{"compound": "reaction HCOOH* → CHOH* + O* on Ru(0001) precovered with 0.6 p-cymene per nm²", "system": "1.59 nm² cell, cymene: p-cymene", "method": "rev-vdW-DF2", "remark": "this method missed its lab check on clean surfaces' barriers", "Ea from the adsorbed reactant [eV]": 0.50}
{"compound": "Au(111) clean surface", "system": "reaction SiH4 → SiH3* + H* (dissociative adsorption), 1.16 nm² cell", "method": "transition-state theory on r²SCAN+rVV10", "remark": "this method missed its lab check on barriers", "log10 of the rate constant in s⁻¹ from the adsorbed state at 300 °C": 8.9, "log10 of the rate constant in s⁻¹ from the adsorbed state at 400 °C": 9.3}
{"compound": "Ni2Al3", "space_group": "P-3m1", "system": "Au diffusing by the vacancy mechanism, on Al's site, paired with a vacancy of Al, rich limits set by the pure elements or spontaneous vacancies, ignoring other compounds", "method": "RPBE on r²SCAN geometries", "remark": "the same calculation in r2SCAN missed its lab check; diffusion in real samples may be far faster", "diffusion activation energy at the equilibrium vacancy concentration under Ni-rich conditions [eV]": 2.49, "diffusion activation energy at the equilibrium vacancy concentration under Al-rich conditions [eV]": 3.49}
{"compound": "amorphous In-Ga-Zn-O (In:Ga:Zn = 3:1:1)", "system": "O atom (bonded to 3 In and 1 Zn; 2.87 Å from the defect) at interstitial H (charge +1; as a hydroxyl; nearest metals Zn at 2.3 Å, In at 2.6 Å, In at 2.6 Å, In at 2.6 Å and In at 3.0 Å)", "method": "LAK on r²SCAN geometries", "remark": "such values missed their lab check; a learned potential made the glass; the structure isn't a minimum in HSE06; includes a lasting rearrangement of the glass", "¹⁷O quadrupole coupling constant (C_Q) [MHz]": 1.24}